- V_O–2H complex near the a-SiO₂/β-Ga₂O₃(-201) interface, 1.0 Å into the β-Ga2O3 from interface 1: HSE06 (remark: one site in one model; not checked against measurements) binding energy (positive if bound) relative to 2 separate atoms of interstitial H 5.9 Å into the amorphous SiO2 (Fermi level at the CBM of β-Ga2O3) 0.85 eV